Crystal  Space group  Case  Theory  Remark  Result
amorphous HfO₂ with 6.7 OH per 100 Å² of surface  -  reaction O-H* + MoCl5 → O-MoCl4* + HCl at a full inhibitor layer of acetylacetone (enol) (bound by Hacac + OH* → C5H7O2* + H2O; 3.3 per nm²), less one molecule per cell,, 1.19 nm² cell, gas at 10 Pa  transition-state theory on rev-vdW-DF2//r2SCAN+rVV10  not checked against measurements; one patch of a glass that a learned potential made; with estimated vibrations  activation energy for reaction out of the adsorbed state from the Arrhenius equation at 400 °C 0.68 eV; lg(k/s⁻¹) for the reaction starting from the adsorbed state, 400 °C 7.0; decadic logarithm of the reverse reaction rate constant, k in s⁻¹, at 400 °C 6.7; log10 of the reaction probability at 400 °C -5.3
MoI₂(ads) on O-precovered Mo(110) with an O areal density of 6.2 × 10^14 cm⁻²  -  1.12 nm² cell  rev-vdW-DF2  the layer rearranges into a higher form than its reference, and a lower one may exist  shortest molybdenum-molybdenum bond from adsorbate to surface 2.46 angstrom; minimum bond length from adsorbed-species iodine to surface molybdenum 2.96 angstrom; longest molybdenum-iodine bond length in the adsorbate 2.80 angstrom
non-crystalline In–Ga–Zn oxide with [In]:[Ga]:[Zn] = 2:1:2  -  O atom (neighbours Zn at 1.86 Å (which has 3 O), Ga at 1.94 Å (6 O), In at 2.14 Å (5 O); 3.13 Å from the defect) at an O vacancy (charge +1; the missing O was bonded to 1 In, 1 Ga and 1 Zn; nearest metals Ga at 1.7 Å, Zn at 2.0 Å, In at 2.1 Å, In at 3.3 Å and Zn at 3.4 Å)  HSE06 on r2SCAN geometries  a learned potential made the glass; the structure isn't a minimum in HSE06; this form is never the stable one in HSE06  s-orbital spin population in the atom's PAW sphere 0.004 electrons; p-orbital spin population in the atom's PAW sphere 0.058 electrons
Al–O bond cleavage in the Al silicate cluster model [Al(OH)₃-OSi(OH)₃]⁻ by OH⁻ in aqueous solution  -  3 further explicit waters, etchant at 1 mol/L, hydrolysis  LC-ωPBE-D3(BJ)/SMD//B3LYP-D4  this method missed its lab check; continuum solvation is poor at so high a charge; the metal has fewer neighbors than in many solids, so may react far more easily than its film; the metal may hold too few waters; ωB97M-V's barriers on metals are below measured ones; forms with a further bridge, which can be much lower, were left out  largest free energy barrier at 25 °C measured from the reactants or any preceding minimum 43.8 kJ mol⁻¹; log10 of the reaction rate per bond in 1/s from the Eyring equation at 25 °C with 1 M etchant 5.1
an adlayer of CH3CH(CH3)O on Si-terminated C49-TiSi2(021) (axes a < c < b)  -  1.36 nm² cell  rev-vdW-DF2  -  Φ(θ = 5.2 nm⁻²) 3.61 eV; q_Bader per adsorbate (average, 5.2 nm⁻²) -0.83 e; Φ(θ = 5.9 nm⁻²) 3.40 eV; q_Bader per adsorbate (average, 5.9 nm⁻²) -0.82 e
CH₃N(CH₃)CH₂CHCH₂ adsorbed on Al-terminated theta-CuAl₂(001)  -  -  rev-vdW-DF2  -  minimum bond length from adsorbed-species carbon to surface aluminum 2.05 angstrom; minimum bond length from adsorbed-species nitrogen to surface aluminum 2.14 angstrom; longest C-C bond length in the adsorbate 1.55 angstrom; longest carbon-nitrogen bond length in the adsorbate 1.51 angstrom
InGaZnO₄ (amorphous, low density, 5.53 g/cm³)  -  O atom (bonded to 2 In and 1 Zn; 3.54 Å from the defect) at interstitial H (charge -1; as a hydroxyl; nearest metals Ga at 2.6 Å, Ga at 2.7 Å, Zn at 2.8 Å, In at 2.9 Å and In at 3.0 Å)  LAK on r2SCAN geometries  such values missed their lab check; a learned potential made the glass; metals trap two of the electrons, and in HSE06 such forms are almost never as stable as charge +1; includes a lasting rearrangement of the glass  ¹⁷O quadrupolar coupling constant C_Q 3.48 MHz
Ruddlesden-Popper Sr5Ti4O13  -  stress-free, space group Ccc2, the ideal Ruddlesden-Popper cell's axes a ≤ b  DFT (PBEsol)  the same calculation in PBEsol on the r2SCAN+rVV10 structure missed its lab check  ε∞ along a 5.86; bb component of the electronic dielectric tensor 5.86; ε∞ along c 5.67
gas-phase dissociation MoCl3(OEt) → MoCl2(OEt) + Cl  -  -  PBE0-D3(BJ)//ωB97X-D3(BJ)  not checked against measurements  D_0 3.40 eV
non-crystalline In–Ga–Zn oxide with [In]:[Ga]:[Zn] = 1:1:2  -  Zn atom (bonded to 4 O at 1.92 to 2.14 Å), defect-free, quenched sample 2  LAK on r2SCAN geometries  such values missed their lab check; a learned potential made the glass  C_Q(⁶⁷Zn) 30.3 MHz
gas-phase reaction NCl3 → NCl2 + Cl  -  -  a collision-limit estimate on ωB97M(2)//PBE0-D3(BJ)  not checked against measurements  upper limit of log10 k∞ (k∞ in s⁻¹) at 200 °C 1.1; upper limit of log10 k∞ (k∞ in s⁻¹) at 300 °C 3.9; upper limit of log10 k∞ (k∞ in s⁻¹) at 400 °C 5.8
WSi₂  I4/mmm, tetragonal  C11b structure, in shear on (010) along [100], other stresses relaxed  r2SCAN meta-GGA  past the first instability in r2SCAN  E_strain at shear strain γ = 17.5% 255.2 meV per atom; E_strain at shear strain γ = 21% 354.0 meV per atom; E_strain at shear strain γ = 24.5% 461.8 meV per atom; E_strain at shear strain γ = 28% 575.9 meV per atom; E_strain at shear strain γ = 29.8% 633.6 meV per atom; E_strain at shear strain γ = 31.5% 700.8 meV per atom
Cl/Si(001)-(2×1), Cl-covered everywhere but the reaction site  -  reaction SiHCl3(g) → SiHCl2* + Cl* (dissociative adsorption) at the two atoms of one dimer (bare Si and bare Si), 2.36 nm² cell  transition-state theory on HSE06-D3(BJ)//r2SCAN+rVV10 with a ωB97M-V cluster correction  r2SCAN+rVV10 missed its lab check on barriers  log10(rate/s⁻¹) per free site from the gas at 1 Torr, 400 °C 3.0; log10(rate/s⁻¹) per free site from the gas at 1 Torr, 600 °C 2.6; log10(rate/s⁻¹) per free site from the gas at 1 Torr, 800 °C 2.4; log10(rate/s⁻¹) per free site from the gas at 1 Torr, 1000 °C 2.3; log10 k_ads→TS (k in s⁻¹) at 400 °C 9.1; log10 k_ads→TS (k in s⁻¹) at 600 °C 9.8
SiClOH(ads) on Mo₃Si(110) with Si termination  -  -  optB88-vdW//rev-vdW-DF2  the same calculation in rev-vdW-DF2 missed its lab check  formation energy referenced to gas-phase H₂O, SiH₄, HCl and H₂ -2.52 eV
IrAl(110) slab with Al/Ir termination carrying adsorbed Al(acac)I2  -  acac: acetylacetonate  rev-vdW-DF2  this method missed its lab check; some starts fell apart, so it may be short-lived  surface binding energy of the adsorbate, Eb (negative if bound) -2.47 eV; E_form (ref. Al(s), CH₄(g), H₂O(g), HI(g), H₂(g)) -1.06 eV
gaseous WOF4(NHMe2)  -  name: (dimethylamine)tetrafluorooxotungsten  ωB97X-D3(BJ)  -  ZPVE 2.989 eV
3R-MoS2  R3m  interstitial Ru  DD-RSH-CAM  a lower state may be missing; this method missed its lab check  maximum stable charge state, q_max 2 e
bare (100) surface of TiN  -  ordered monolayer of the thiol C6H6S (R-SH → RS* + ½ H2, R = phenyl), 4.48 molecules per nm², 2 per cell  rev-vdW-DF2  this kind of calculation missed its lab check  monolayer thickness d between the uppermost atoms of the uncoated substrate and of the molecules, neglecting H 5.7 angstrom
amorphous Al2O3 with 7.2 OH per nm²  -  bis(tert-butylimido)bis(dimethylamido)molybdenum adsorbed on a full inhibitor layer of acetylacetone (enol) (bound by Hacac + OH* → C5H7O2* + H2O; 3.6 per nm²), 1.11 nm² cell, gas at 10 Pa  transition-state theory on r2SCAN+rVV10  not checked against measurements; crowded by its periodic images; one patch of a glass that a learned potential made; the slab has a lower form; with estimated vibrations  base-10 logarithm of the equilibrium fractional coverage of the intact adsorbate at 250 °C, without reactions -9.1
O-precovered Ru(0001) (0.25 ML, hcp sites, 2×2)  -  surface O atom (bonded to 3 Ru, and to Ti of the adsorbate; 0.4 Å above the adsorbate-free surface's top heavy atom; one of 2 alike) beside reacted TiCl4 (split into Cl3Ti (on O and Ru) and Cl (on Ru)), coverage 0.99 per nm²  PBEsol ΔSCF on r2SCAN+rVV10 geometries  its lab check passed, but had no case like this; other products may be lower  O 1s core-electron binding energy (CEBE) from EF on a scale anchored to one measured line 530.48 eV
first transition state in the aqueous cleavage of the Si-O bond of Si(OH)3-OCH3 (a cluster model of deposited SiO2) by HF with H3O⁺  -  3 further explicit waters, etchant at 1 mol/L, its parts already together, associative path; at this point: Si-F forms and 3 H transfers  B3LYP-D4/C-PCM  -  silicon–oxygen separation along the bond to the leaving group 1.693 angstrom; imaginary-mode frequency νi (magnitude) 194 cm⁻¹; internuclear distance of the nascent Si–F bond 2.260 angstrom; attack angle relative to the bond to the leaving group 178 degrees
β-Si3N4  P63/m  interstitial H, net spin 1 μB at charge 0 and 0 μB at charge -1, in a metastable form at charge -1  HISS  one charge is never the lowest (negative U); one vibration describes it poorly; such barriers missed their lab check, and real ones can be far lower  classical hole-capture energy barrier from the crossing of the configuration-coordinate curves, initial charge -1 0.45 eV; Marcus activation energy for hole capture by the defect in charge state -1 0.26 eV
pristine free-standing h-BN monolayer with one Br atom on its surface  -  -  r2SCAN+rVV10  r2SCAN+rVV10 missed the one such barrier measured; bonds of the sheet break open; the atom probably desorbs more easily than it passes  activation barrier for migration from the landing site through the 2D layer 10.59 eV
non-crystalline In–Ga–Zn oxide with [In]:[Ga]:[Zn] = 2:3:1  -  H atom (neighbours Ga at 1.57 Å (which has 3 O); nearest O at 2.49 and 2.64 Å) at an O vacancy holding one H (charge 0; as H on metal; the missing O was bonded to 1 In and 2 Ga; nearest metals In at 2.0 Å, Zn at 2.2 Å, In at 3.1 Å, Ga at 3.2 Å and Ga at 3.2 Å)  LAK on r2SCAN geometries  a learned potential made the glass; this form is never the stable one in HSE06  s-orbital spin population in the atom's PAW sphere 0.001 electrons